{"formula": "Bi2Hf", "sg": "Pnma, #62", "xc": "TPSS", "density of states within about 0.4 eV of the Fermi energy [states/eV per atom]": 0.336}